First-principles data

Task: estimate the PBEsol result for Pu2Pd2In (space group P4/mbm) (remark: not the ground state).
Answer: density of states within about 0.2 eV of the Fermi level 3.423 states/eV per atom, spin polarisation near the Fermi level 82.62 % and largest spin moment on one atom 4.843 μB

Q: What does r²SCAN give for NiSn3 (0001) (space group P6_3/m) (film 7.9 angstroms in thickness)?
A: The mean distance to the nearest neighbour is 2.625 Å, the distance between the film's outermost nuclei is 6.038 Å and the shortest distance between two atoms is 2.555 Å.